4H-SiC, C-site Be (BeC), on the quasi-cubic site of C, net spin 2 μB at charge 0 and 1 μB at charge -1 by HISS (remark: the same atoms are lower as another defect; the spin is unsure) → ΔQ (0/-1) 0.96 amu^½ Å, largest atom displacement on changing charge state, 0/-1 0.08 Å
beta-Si<sub>3</sub>N<sub>4</sub>, N-site As (AsN), on the N site with 3 Si neighbours at a mean 1.74 Å, net spin 1 μB at charge -1 and 0 μB at charge -2, in a metastable form at charge -2 by r²SCAN (remark: one charge is never the lowest (negative U)) → ΔQ (-1/-2) 2.71 amu^½ Å, largest atom displacement on changing charge state, -1/-2 0.27 Å
monoclinic HfO<sub>2</sub>, Hf-site Rh (RhHf), net spin 3 μB at charge +2 and 2 μB at charge +1 by HSE (remark: the same atoms are lower as another defect; the spin is unsure) → ΔQ (+2/+1) 2.98 amu^½ Å, largest atom displacement on changing charge state, +2/+1 0.13 Å
diamond cubic Si [Fd-3m], interstitial Nb atom (Nb<sub>i</sub>), net spin 2 μB at charge +1 and 1 μB at charge 0 by HISS → ΔQ (+1/0) 1.09 amu^½ Å, largest atom displacement on changing charge state, +1/0 0.07 Å
α-quartz SiO<sub>2</sub> [P3<sub>2</sub>21], O-site C (CO), net spin 1 μB at charge -1 and 0 μB at charge -2 by HSE → ΔQ (-1/-2) 8.50 amu^½ Å, largest atom displacement on changing charge state, -1/-2 1.31 Å
sapphire (Al<sub>2</sub>O<sub>3</sub>), Al-site Rh (RhAl), net spin 2 μB at charge +2 and 1 μB at charge +1 by HISS → ΔQ (+2/+1) 1.09 amu^½ Å, largest atom displacement on changing charge state, +2/+1 0.13 Å
hexagonal GaN, Ga-site Co (CoGa), net spin 4 μB at charge 0 and 3 μB at charge -1 by r²SCAN → ΔQ (0/-1) 0.81 amu^½ Å, largest atom displacement on changing charge state, 0/-1 0.07 Å
β-Ga<sub>2</sub>O<sub>3</sub>, O-site C (CO), on the O site with 3 Ga neighbours at a mean 1.87 Å, net spin 0 μB at charge 0 and 1 μB at charge -1 by DD-r2SCAN → ΔQ (0/-1) 4.00 amu^½ Å, largest atom displacement on changing charge state, 0/-1 0.62 Å
near-interfacial H_i defect in an a-Al<sub>2</sub>O<sub>3</sub>/a-InGaZnO<sub>4</sub> stack, 1.7 Å into the amorphous InGaZnO4 from interface 2, bonded to 1 O at charge +1, bonded to 1 In at charge -1 by HSE (remark: one site in one model; one charge is only metastable; the glass itself may hold the carrier; this method missed its lab check; includes rebonding) → ΔQ (+1/-1) 20.9 amu^½ Å